DFT results

PdNiSi2 (space group Pmc2_1, orthorhombic); PBEsol; electronic DOS in a window of about ±0.2 eV centered on the Fermi energy: 0.261 states/eV per atom
ReSb4 (space group P-1), (010) surface, 12.9 Å film; optB88-vdW; electronic DOS in a window of about ±0.2 eV centered on the Fermi energy: 0.486 states/eV per atom
fcc rhodium; PBE; electronic DOS in a window of about ±0.2 eV centered on the Fermi energy: 1.358 states/eV per atom; ⟨vF⟩: 5.904 10⁵ m/s
MgAg2, thin (001)-oriented layer, t_film ≈ 10 Å, surface ∥ parent {0001}_hex, Sn replacing the outermost Ag; PBEsol; electronic DOS in a window of about ±0.2 eV centered on the Fermi energy: 0.343 states/eV per atom
CoPtCu (space group P3m1); PBE; electronic DOS in a window of about ±0.2 eV centered on the Fermi energy: 0.896 states/eV per atom; ⟨vF⟩: 3.808 10⁵ m/s; spin polarization near the Fermi level: -62.75 %; largest local spin magnetic moment μ_spin: 1.794 μ_B
ZrWC (space group P3m1, trigonal); LDA; electronic DOS in a window of about ±0.2 eV centered on the Fermi energy: 0.578 states/eV per atom; ⟨vF⟩: 2.087 10⁵ m/s
PtPdGeSi(0 1 0) (space group P2_1/m, monoclinic), slab thickness = 3.6 Å; PBE; electronic DOS in a window of about ±0.2 eV centered on the Fermi energy: 0.661 states/eV per atom
CuAl2-type Ta2Ni; PBE; electronic DOS in a window of about ±0.2 eV centered on the Fermi energy: 1.010 states/eV per atom
NbSiAs (space group P4/nmm), (100) surface, 3.5 Å film; PBEsol; electronic DOS in a window of about ±0.2 eV centered on the Fermi energy: 0.768 states/eV per atom
B2 MgAg (space group Pm-3m), (110) surface, 13.9 Å film; LDA; electronic DOS in a window of about ±0.2 eV centered on the Fermi energy: 0.358 states/eV per atom
Ti3CoPd2Ge3 (space group Amm2), (110) surface, 7.1 Å film; PBE; electronic DOS in a window of about ±0.2 eV centered on the Fermi energy: 0.728 states/eV per atom
TiVSi4(0 1 0) (space group P2_1/m, monoclinic), slab thickness = 3.6 Å; LDA; electronic DOS in a window of about ±0.2 eV centered on the Fermi energy: 0.577 states/eV per atom
Pt2GeSi(1 0 0) (space group Pmn2_1, orthorhombic), slab thickness = 3.6 Å; PBEsol+SOC; electronic DOS in a window of about ±0.2 eV centered on the Fermi energy: 0.562 states/eV per atom
TiGeSi(0 0 1) (space group C2/c, monoclinic), slab thickness = 6.5 Å; PBE; electronic DOS in a window of about ±0.2 eV centered on the Fermi energy: 0.970 states/eV per atom
HfTiGe2Si2(1 0 0) (space group C2, monoclinic), slab thickness = 8.7 Å; revPBE; electronic DOS in a window of about ±0.2 eV centered on the Fermi energy: 0.479 states/eV per atom
CrMo3C2N2(11-20) (space group P-6m2, hexagonal), slab thickness = 7.1 Å; r2SCAN (remark: doubtful); electronic DOS in a window of about ±0.2 eV centered on the Fermi energy: 0.551 states/eV per atom
SnPb2CGe2 (space group I-4m2, tetragonal); r²SCAN+SOC; electronic DOS in a window of about ±0.2 eV centered on the Fermi energy: 0.224 states/eV per atom
Ti3SeS2 (space group Cm, monoclinic); RPBE (remark: doubtful); electronic DOS in a window of about ±0.2 eV centered on the Fermi energy: 0.191 states/eV per atom
CaHfIrZn (space group F-43m, cubic); PBEsol; electronic DOS in a window of about ±0.2 eV centered on the Fermi energy: 0.553 states/eV per atom; ⟨vF⟩: 5.454 10⁵ m/s; G_VRH: 35.09 GPa; modulus of elasticity (Hill average): 95.86 GPa; c11: 164.3 GPa; c12: 96.73 GPa
θ-Al2Cu(1 0 1) (space group I4/mcm, tetragonal), slab thickness = 3.8 Å; LDA; electronic DOS in a window of about ±0.2 eV centered on the Fermi energy: 0.509 states/eV per atom
LaScSb(1 0 0) (space group I4/mmm, tetragonal), slab thickness = 6.7 Å; PBE; electronic DOS in a window of about ±0.2 eV centered on the Fermi energy: 1.423 states/eV per atom
rock-salt scandium monosulfide(1 1 0), slab thickness = 10.9 Å; BLYP; electronic DOS in a window of about ±0.2 eV centered on the Fermi energy: 0.551 states/eV per atom
GaCCl (space group P-3m1, trigonal), atomically thin sheet, 2-layer; LDA; electronic DOS in a window of about ±0.2 eV centered on the Fermi energy: 0.120 states/eV per atom
CoPt2Ni (space group Pmmm); PBEsol; electronic DOS in a window of about ±0.2 eV centered on the Fermi energy: 1.117 states/eV per atom; ⟨vF⟩: 3.258 10⁵ m/s; spin polarization near the Fermi level: -53.51 %; largest local spin magnetic moment μ_spin: 1.996 μ_B